DFT results

Task: estimate the r2SCAN meta-GGA result for Ni$_{5}$Al$_{3}$ [No. 65].
Answer: root-mean-square Fermi velocity 3.92 10⁵ m/s, plasma frequency along a 4.52 eV, plasma frequency along b 3.38 eV and plasma frequency along c 4.25 eV

Task: estimate the r2SCAN meta-GGA result for RhIr$_{2}$ [No. 71].
Answer: root-mean-square Fermi velocity 6.46 10⁵ m/s, plasma frequency along a 9.12 eV, plasma frequency along b 7.98 eV and plasma frequency along c 8.49 eV

Task: estimate the r2SCAN meta-GGA result for ErNiAl4 [Cmcm].
Answer: root-mean-square Fermi velocity 6.16 10⁵ m/s

Q: What does r2SCAN meta-GGA give for Y$_{2}$Rh$_{2}$Al [No. 71]?
A: The root-mean-square Fermi velocity is 4.52 10⁵ m/s, the plasma frequency along a is 5.05 eV, the plasma frequency along b is 2.47 eV and the plasma frequency along c is 2.85 eV.

Task: estimate the r2SCAN meta-GGA result for ZrCoGa [No. 189].
Answer: root-mean-square Fermi velocity 2.47 10⁵ m/s, plasma frequency along a 2.08 eV, plasma frequency along b 2.08 eV and plasma frequency along c 3.15 eV

Task: estimate the r2SCAN meta-GGA result for GdNi$_{2}$ [No. 227].
Answer: root-mean-square Fermi velocity 3.86 10⁵ m/s, plasma frequency along a 3.10 eV, plasma frequency along b 3.10 eV and plasma frequency along c 3.10 eV

Task: estimate the r2SCAN meta-GGA result for W$_{2}$CuAl$_{5}$ [No. 115].
Answer: root-mean-square Fermi velocity 2.53 10⁵ m/s, plasma frequency along a 0.61 eV, plasma frequency along b 0.61 eV and plasma frequency along c 1.59 eV

Q: What does r2SCAN meta-GGA give for HfIrZn [No. 63]?
A: The root-mean-square Fermi velocity is 7.17 10⁵ m/s, the plasma frequency along a is 6.41 eV, the plasma frequency along b is 3.53 eV and the plasma frequency along c is 4.98 eV.

Task: estimate the r2SCAN meta-GGA result for YCo$_{3}$Ga$_{2}$ [No. 191].
Answer: root-mean-square Fermi velocity 1.83 10⁵ m/s, plasma frequency along a 1.65 eV, plasma frequency along b 1.65 eV and plasma frequency along c 2.01 eV

Task: estimate the r2SCAN meta-GGA result for MnRh$_{5}$Zn$_{6}$ [No. 71].
Answer: root-mean-square Fermi velocity 5.62 10⁵ m/s, plasma frequency along a 4.51 eV, plasma frequency along b 3.97 eV and plasma frequency along c 4.19 eV

Task: estimate the r2SCAN meta-GGA result for Co7Ni3 [Amm2].
Answer: root-mean-square Fermi velocity 4.95 10⁵ m/s, plasma frequency along a 6.57 eV, plasma frequency along b 6.69 eV and plasma frequency along c 6.47 eV

Task: estimate the r2SCAN meta-GGA result for CaIrCu [No. 74].
Answer: root-mean-square Fermi velocity 4.41 10⁵ m/s, plasma frequency along a 3.03 eV, plasma frequency along b 5.59 eV and plasma frequency along c 3.48 eV

Task: estimate the r2SCAN meta-GGA result for TiRh4In3 [I4/mmm].
Answer: root-mean-square Fermi velocity 4.45 10⁵ m/s, plasma frequency along a 3.03 eV, plasma frequency along b 3.03 eV and plasma frequency along c 5.22 eV

Q: What does r2SCAN meta-GGA give for BaAg$_{3}$Al$_{2}$ [No. 63]?
A: The root-mean-square Fermi velocity is 4.71 10⁵ m/s, the plasma frequency along a is 2.95 eV, the plasma frequency along b is 3.19 eV and the plasma frequency along c is 3.97 eV.

Task: estimate the r2SCAN meta-GGA result for Ti2Rh5Sn [Pbam].
Answer: root-mean-square Fermi velocity 3.38 10⁵ m/s, plasma frequency along a 2.79 eV, plasma frequency along b 1.91 eV and plasma frequency along c 3.38 eV

Q: What does r2SCAN meta-GGA give for Co$_{2}$NbGa [No. 225]?
A: The root-mean-square Fermi velocity is 4.88 10⁵ m/s, the plasma frequency along a is 3.07 eV, the plasma frequency along b is 3.07 eV and the plasma frequency along c is 3.07 eV.

Q: What does r2SCAN meta-GGA give for TaRh [No. 123]?
A: The root-mean-square Fermi velocity is 6.90 10⁵ m/s, the plasma frequency along a is 7.41 eV, the plasma frequency along b is 7.41 eV and the plasma frequency along c is 7.60 eV.

Q: What does r2SCAN meta-GGA give for Hf3Nb2Al3 [P63/mcm]?
A: The root-mean-square Fermi velocity is 2.64 10⁵ m/s, the plasma frequency along a is 1.97 eV, the plasma frequency along b is 1.97 eV and the plasma frequency along c is 3.43 eV.

Task: estimate the r2SCAN meta-GGA result for VRh [No. 65].
Answer: root-mean-square Fermi velocity 3.80 10⁵ m/s, plasma frequency along a 3.07 eV, plasma frequency along b 2.99 eV and plasma frequency along c 4.36 eV

Q: What does r2SCAN meta-GGA give for Lu$_{2}$MgNi$_{9}$ [No. 160]?
A: The root-mean-square Fermi velocity is 2.69 10⁵ m/s, the plasma frequency along a is 3.42 eV, the plasma frequency along b is 3.42 eV and the plasma frequency along c is 2.33 eV.

Q: What does r2SCAN meta-GGA give for Mg6Al7 [R-3m]?
A: The root-mean-square Fermi velocity is 9.18 10⁵ m/s, the plasma frequency along a is 7.01 eV, the plasma frequency along b is 7.01 eV and the plasma frequency along c is 5.35 eV.

Q: What does r2SCAN meta-GGA give for Co2Al5 [P63/mmc]?
A: The root-mean-square Fermi velocity is 4.68 10⁵ m/s, the plasma frequency along a is 2.47 eV, the plasma frequency along b is 2.47 eV and the plasma frequency along c is 1.77 eV.

Task: estimate the r2SCAN meta-GGA result for Zr$_{4}$TaAl$_{3}$ [No. 140].
Answer: root-mean-square Fermi velocity 1.88 10⁵ m/s, plasma frequency along a 1.56 eV, plasma frequency along b 1.56 eV and plasma frequency along c 1.80 eV

Task: estimate the r2SCAN meta-GGA result for ErPt$_{2}$Cu [No. 123].
Answer: root-mean-square Fermi velocity 7.91 10⁵ m/s, plasma frequency along a 3.66 eV, plasma frequency along b 3.66 eV and plasma frequency along c 4.10 eV